Simulation summary

GGA-PBEsol gives CaZn₃SeTe₃ (R3m) (+1.6% biaxial strain parallel to (0001)) (remark: without LO-TO splitting) a highest zone-center phonon of 224 cm⁻¹.
GGA-PBEsol gives CuSnAsSb (R3m) (remark: without LO-TO splitting) a highest zone-center phonon of 214 cm⁻¹.
GGA-PBEsol predicts that NaLiSe (P4₂/mmc) (remark: doubtful: two programs disagree under PBEsol; without LO-TO splitting) has a highest zone-center phonon of 336 cm⁻¹.
HSE06 hybrid DFT predicts that BaAg₄Sb₂ (R3̄m) (remark: without LO-TO splitting) has a highest zone-center phonon of 137 cm⁻¹.
HSE06 hybrid DFT predicts that CuAl2AsS2 (I-4m2) (on the lattice of CuAl2AsSe2) (remark: without LO-TO splitting) has a highest zone-center phonon of 423 cm⁻¹.
r2SCAN meta-GGA predicts that Al₅P₂As₃ (I4̄m2) (-2% biaxial strain parallel to (110)) (remark: without LO-TO splitting) has a highest zone-center phonon of 457 cm⁻¹.
SevenNet-0+D3(BJ) (machine-learned potential) gives In₂Ga₂S₃Se (Cm) (+3% biaxial strain parallel to (100)) (remark: without LO-TO splitting) a highest zone-center phonon of 292 cm⁻¹.
HSE06 hybrid DFT gives Fr₂NaGaF₆ (Fm3̄m) (lattice fixed to that of Fr₂NaInF₆) (remark: without LO-TO splitting) a highest zone-center phonon of 472 cm⁻¹.
r2SCAN meta-GGA gives Si2SnGe (Cc) (+2% uniaxial strain along [001]) (remark: without LO-TO splitting) a highest zone-center phonon of 468 cm⁻¹.
SevenNet-0 (machine-learned potential) predicts that Ga₂AlP₂As (Imm2) (remark: without LO-TO splitting) has a highest zone-center phonon of 383 cm⁻¹.
r2SCAN meta-GGA predicts that Ti₂VNi (P4/mmm) (remark: without LO-TO splitting) has a highest zone-center phonon of 294 cm⁻¹.
PET-OMAD-S (machine-learned potential) gives CsKMgSe2 (I-4m2) (remark: without LO-TO splitting) a highest zone-center phonon of 251 cm⁻¹.
GGA-PBEsol predicts that Cs2HgSnTe4 (I-42m) (remark: without LO-TO splitting) has a highest zone-center phonon of 184 cm⁻¹.
GGA-PBEsol gives Ti₃CuAl₂ (P3m1) (remark: without LO-TO splitting) a highest zone-center phonon of 344 cm⁻¹.
PET-OMAD-S (machine-learned potential) predicts that MgCu₄Sn (F4̄3m) (-1% biaxial strain parallel to (001)) (remark: without LO-TO splitting) has a highest zone-center phonon of 316 cm⁻¹.
r2SCAN+D4 predicts that KAlSiO₄ (I4̄) (+3.6% biaxial strain parallel to (110)) (remark: without LO-TO splitting) has a highest zone-center phonon of 1025 cm⁻¹.
vdW-DF-C09 predicts that LaCu₂InO₄ (P3̄m1) (+3% biaxial strain parallel to (0001)) (remark: without LO-TO splitting) has a highest zone-center phonon of 687 cm⁻¹.
r2SCAN meta-GGA predicts that IrPt₂Cu (Pmmm) (remark: without LO-TO splitting) has a highest zone-center phonon of 199 cm⁻¹.
PET-OMAD-S (machine-learned potential) predicts that MnNb (Pm3̄m) (remark: without LO-TO splitting) has a highest zone-center phonon of 217 cm⁻¹.
GGA-PBEsol predicts that VZn3 (P63/mmc) (remark: without LO-TO splitting) has a highest zone-center phonon of 288 cm⁻¹.
r2SCAN meta-GGA gives SrGa₂P₂ (P6₃/mmc) (remark: without LO-TO splitting) a highest zone-center phonon of 320 cm⁻¹.
GGA-PBEsol gives MgAuAgIn (F4̄3m) (remark: without LO-TO splitting) a highest zone-center phonon of 209 cm⁻¹.
DFT-LDA gives Cu₂SnBr₆ (R3̄) (remark: without LO-TO splitting) a highest zone-center phonon of 228 cm⁻¹.
SevenNet-0 (machine-learned potential) gives Ta2CuPdAl2 (C2/m) (remark: without LO-TO splitting) a highest zone-center phonon of 442 cm⁻¹.
GGA-PBEsol gives Cu2CdSiSSe3 (Cm) (+0.8% uniaxial strain along [100]) (remark: without LO-TO splitting) a highest zone-center phonon of 452 cm⁻¹.
HSE06 hybrid DFT gives Hf2Ti2O (P4/mmm) (-1% uniaxial strain along [110]) (remark: without LO-TO splitting) a highest zone-center phonon of 474 cm⁻¹.
r2SCAN meta-GGA predicts that In₄GaP₄Sb (Imm2) (at 6 GPa) (remark: without LO-TO splitting) has a highest zone-center phonon of 360 cm⁻¹.
GGA-PBEsol gives Ti₃ZnC (P6₃/mmc) (remark: without LO-TO splitting) a highest zone-center phonon of 752 cm⁻¹.
GAM gives InGa₃AlSb₅ (R3m) ((0001) in-plane biaxial strain of +2%, no out-of-plane cell relaxation) (remark: without LO-TO splitting) a highest zone-center phonon of 284 cm⁻¹.
r2SCAN+D4 predicts that SiC₂N₄ (Pn3̄m) (at 3 GPa) (remark: without LO-TO splitting) has a highest zone-center phonon of 2521 cm⁻¹.
HSE12 predicts that CaFePtSi2 (I-4m2) (remark: without LO-TO splitting) has a highest zone-center phonon of 419 cm⁻¹.
HSE06 hybrid DFT gives MgY₃S (Pm3̄m) (remark: without LO-TO splitting) a highest zone-center phonon of 396 cm⁻¹.